First-principles data

PbMgFeH6 (F-43m)
functional: PBE0
theoretical band-gap energy: 3.21 eV